PBEsol gives the point defect Bi_Zn in Mg2ZnO3 in P-3m1 (1 of 4 replaced) a substitution energy E_sub of 4.56 eV.